DFT results

A surface Si atom (bonded to 3 Si, and to F of the adsorbate; 1.3 Å below the adsorbate-free surface's top heavy atom) beside reacted ClF3 (split into Cl (on Si) and 3 × F (on Si)) on Si(100)-(2×1), with one H on each dimer atom (coverage 0.85 per nm²) was studied in r2SCAN ΔSCF on r2SCAN+rVV10 geometries (remark: other products may be lower), where its Si 2p3/2 binding energy (referenced to the vacuum level of the adsorbate-free surface, calibrated to one measured line) equals 104.98 eV, its ΔEB(Si 2p3/2) relative to the substrate line equals 1.13 eV, its Si 2p3/2 core-level shift excluding final-state screening, relative to the same line of the substrate equals 0.76 eV and its relaxation contribution to the Si 2p3/2 chemical shift with respect to the substrate peak equals 0.37 eV.

Within PBEsol ΔSCF on r2SCAN+rVV10 geometries, a Si atom (in C2H8NSi; bonded to 2 H and N, and to O of the surface) of the adsorbed product of the step O-SiH(NMe2)2* → O-SiH2(NMe2)* + MeN=CH2 (earlier: SiH(NMe2)3 binds at O-H and loses NMe2 as HNMe2) on am-SiO₂ with a surface OH concentration of 4.1 per nm² (surface concentration Γ = 0.69 nm⁻²) (remark: its lab check passed, but had no case like this; one small patch, and a learned potential made the glass; the surface is metastable, as it has a lower form; the product may have lower forms) is found to have a Si 2p3/2 binding energy (referenced to the vacuum level of the adsorbate-free surface, calibrated to one measured line) of 107.51 eV and a ΔEB(Si 2p3/2) relative to the substrate line of -1.08 eV.